Computed values

When the (001) facet of In₂Au₃Pd (C2/m) (8.9 Å film) is calculated with GGA-PBEsol, the γ_surf is 0.80 J m⁻².

We ran AM05 on LiSrP (P63/mmc) (remark: doubtful: it includes the strain energy of another functional's geometry) and found that its E_form is -1.03 eV atom⁻¹.

We ran BLYP+D3(BJ) on the (010) facet of AuSrBa₄ (P2₁/m) (8.4 Å film) and found that its work function Φ is 0.46 eV.

When YB2C2 (I4/mcm) is calculated with OFR2, the density of states within about 0.2 eV of the Fermi energy is 0.169 states/eV per atom.

When a neutral Sb vacancy (site 2 of 6) in In7GaSb8 (Pmm2) (32-atom cell, from the pure elements) is calculated with r2SCAN meta-GGA (remark: doubtful), the ΔEf is 2.52 eV.

We ran BEEF-vdW on Ca4Ag3AuPb8 (I-42m) and found that its density of states within about 0.4 eV of the Fermi energy is 0.486 states/eV per atom.

We ran r2SCAN meta-GGA on neutral interstitial bismuth in Bi₂SnLa (P4/mmm) (32-atom cell) and found that its density of states within about 0.4 eV of the Fermi energy is 0.487 states/eV per atom.

We ran MN15 on Rb₃KTe₂Br₈I₄ (Pm) and found that its computed band gap Eg is 3.85 eV.

We ran DFT-LDA on the (001) surface of Cs2ZrCl4Br2 (C2/m) (12.2 Å film) and found that its ionization potential (IP) is 6.64 eV.

When a neutral lanthanum-site vacancy in Zn₃LaN₃ (P6₃/mmc) (42-atom cell) is calculated with BLYP, the computed largest gap near EF is 1.250 eV and the computed ε(lowest unoccupied) − ε(highest occupied) is 0.000 eV.

When an isolated sheet of Re₂SSe₃ (P1̄) (1 layer) is calculated with rVV10, the ionization potential (IP) is 5.43 eV.

When Pt₂Co (P6̄2m) is calculated with GGA-PBEsol, the atomic volume is 13.8 A^3/atom.